Calculated properties

r2SCAN run on Sc2Zn(100) slab (I4/mmm, No. 139), 4.9 Å slab finished: vacuum work function = 3.48 eV
LDA run on PdPtGe(11-20) slab (P3m1, No. 156), 6.1 Å slab finished: vacuum work function = 5.02 eV
r2SCAN run on BaCu2Si(10-10) slab (P6_3/mmc, No. 194), 10.7 Å slab finished: vacuum work function = 2.79 eV
LDA run on CuInSn(100) slab (P4/nmm, No. 129), 4.5 Å slab finished: vacuum work function = 4.39 eV
LDA run on HfTe (P-6m2), (11-20) surface, 11.1 Å film finished: vacuum work function = 3.73 eV
r2SCAN run on Sc3Rh2In3 (P-62m), (10-10) surface, 12.8 Å film finished: vacuum work function = 3.48 eV
HSEsol run on PtCu3Zn (C2/m), (100) surface, 8.2 Å film finished: vacuum work function = 4.34 eV
BLYP run on MnFe2Ni3(110) slab (Amm2, No. 38), 6.1 Å slab finished: vacuum work function = 3.49 eV
r2SCAN run on TaSnSSe3, Bi atom occupying a Se lattice site (next to 1 Sn and 2 Ta) in a sheet, 8.33% Bi-doped (remark: doubtful) finished: vacuum work function = 5.35 eV
PBEsol run on Pd3PtGe2(001) slab (C2/c, No. 15), 3.8 Å slab finished: vacuum work function = 4.81 eV
r2SCAN run on SrZn2Al2, slab cut parallel to the (100) plane, ~8 Å thick, indexed on the ordered crystal's axes, outermost Al replaced by Ga finished: vacuum work function = 3.62 eV
PBEsol run on RhZn, slab cut parallel to the (110) plane, roughly 10 Å in thickness, outermost Rh sites occupied by Ni finished: vacuum work function = 4.57 eV
rMGGAC run on SnSeTe(100) slab (C2/m, No. 12), 17.5 Å slab finished: vacuum work function = 5.12 eV
LDA run on MgSnP, (10-11) film, about 8 Å thick (on the ordered crystal's own axes), with Si for the outermost Sn finished: vacuum work function = 4.79 eV
PBEsol+D3(BJ) run on Bi2S2Se, I atom occupying a Se lattice site in a sheet, on 1 of 7 sublattice sites finished: vacuum work function = 4.85 eV
vdW-DF run on VMnCoSi (F-43m), (110) surface, 7.9 Å film finished: vacuum work function = 4.42 eV
MS-PBEl run on Au3Ag3Al2(10-10) slab (P-62m, No. 189), 12.5 Å slab finished: vacuum work function = 4.55 eV
r2SCAN run on HfNbN2 (Pbcm), (010) surface, 10.5 Å film finished: vacuum work function = 3.55 eV
r2SCAN run on Ag5Cu4(10-10) slab (P31m, No. 157), 16.5 Å slab finished: vacuum work function = 4.20 eV
PBEsol run on ScRhSi3(100) slab (Cmmm, No. 65), 7.8 Å slab finished: vacuum work function = 4.64 eV
SOGGA run on Ga2S2Te, Bi atom occupying a Te lattice site in a sheet, on 1 of 12 sublattice sites finished: vacuum work function = 5.16 eV
PBEsol run on Ta3WRu2, slab cut parallel to the (101) plane, thickness ≈ 9 Å, indexed as {310} in the underlying cubic cell, Cu substituted for the outermost Ru finished: vacuum work function = 4.61 eV
r2SCAN+SOC run on half-Heusler TiIrAs(110) slab, 6.2 Å slab finished: vacuum work function = 4.18 eV
r2SCAN run on CoPdNi2(100) slab (I-4m2, No. 119), 7.1 Å slab finished: vacuum work function = 4.73 eV
vdW-DF2 run on Nb5W4Mo (P4/mmm), (110) surface, 4.5 Å film finished: vacuum work function = 4.67 eV
r2SCAN+D3(BJ) run on NbMo2Se4Te2 (Cm), sheet, 1 layer finished: vacuum work function = 5.24 eV
PBEsol run on ZrAg4, slab cut parallel to the (001) plane, thickness ≈ 14 Å, indexed as {110} in the underlying cubic cell, Au substituted for the outermost Ag finished: vacuum work function = 4.08 eV
mBEEF run on Ta2Se, free-standing 2D crystal finished: vacuum work function = 3.90 eV
r2SCAN+D3(BJ) run on In2PSb (P-3m1), (10-10) surface, 3.4 Å film finished: vacuum work function = 4.60 eV
mBEEF run on TaRh, slab cut parallel to the (001) plane, ~11 Å thick ({0001} of the parent hexagonal lattice), outermost Rh replaced by Ir finished: vacuum work function = 4.58 eV
PBEsol run on YAu2Ga2(100) slab (P4/nmm, No. 129), 4.3 Å slab (remark: doubtful: the cells may differ in a second way, such as a distortion that only some of them made, so their differences needn't come from the stated change) finished: vacuum work function = 4.16 eV
PBEsol run on MgCd2SSe2(11-20) slab (P3m1, No. 156), 9.7 Å slab finished: vacuum work function = 4.95 eV